HfZrN$_{2}$ (hafnium zirconium nitride) (P$\bar{6}$m2, #187); PBEsol; elastic constant C$_{33}$: 563.3 GPa; elastic constant C$_{44}$: 130.6 GPa; ν$_{H}$: 0.248
GeSb$_{2}$Se$_{2}$Te$_{2}$ (R$\bar{3}$m, #166); PBEsol; elastic constant C$_{33}$: 85.72 GPa; elastic constant C$_{44}$: 55.14 GPa; ν$_{H}$: 0.256; polycrystalline P-wave velocity: 3.924 km s⁻¹; isotropic aggregate V$_{S}$: 2.246 km s⁻¹; Debye temperature from elastic wave velocities: 249.8 K
MgZn$_{3}$I$_{8}$ (magnesium zinc iodide) (P$\bar{3}$m1, #164); rev-vdW-DF2; elastic constant C$_{33}$: 24.67 GPa; elastic constant C$_{44}$: 5.35 GPa; maximum zone-centre phonon frequency ω$_{max}$ of the modelled cell: 221.9 cm^-1; ΔH$_{mix}$ relative to MgI$_{2}$ (P$\bar{3}$m1) and ZnI$_{2}$ (P$\bar{3}$m1): 3.518 meV/atom; ν$_{H}$: 0.289
Cu$_{2}$InAlO$_{4}$ (copper indium aluminum oxide) (P$\bar{3}$m1, #164); PBEsol; elastic constant C$_{33}$: 438.7 GPa; elastic constant C$_{44}$: 25.48 GPa
TaSnS$_{2}$Se$_{2}$ (P3m1, #156); rev-vdW-DF2; elastic constant C$_{33}$: 39.47 GPa; elastic constant C$_{44}$: 11.41 GPa
Pb$_{3}$S$_{2}$Se (P$\bar{3}$m1, #164); PBE; elastic constant C$_{33}$: 77.32 GPa; elastic constant C$_{44}$: 43.47 GPa; ν$_{H}$: 0.255; polycrystalline P-wave velocity: 3.513 km s⁻¹; isotropic aggregate V$_{S}$: 2.015 km s⁻¹; Debye temperature from elastic wave velocities: 218.0 K
HfTiVN3 (P3m1); PBE (remark: doubtful); elastic constant C$_{33}$: 448.2 GPa; elastic constant C$_{44}$: 194.4 GPa; ν$_{H}$: 0.247; polycrystalline P-wave velocity: 7.422 km s⁻¹; isotropic aggregate V$_{S}$: 4.299 km s⁻¹; Debye temperature from elastic wave velocities: 658.0 K
Na2Li2TaNb3O12 (R3); LDA; elastic constant C$_{33}$: 233.8 GPa; elastic constant C$_{44}$: 63.51 GPa; maximum zone-centre phonon frequency ω$_{max}$ of the modelled cell: 918.4 cm^-1; ν$_{H}$: 0.256; polycrystalline P-wave velocity: 6.322 km s⁻¹; isotropic aggregate V$_{S}$: 3.621 km s⁻¹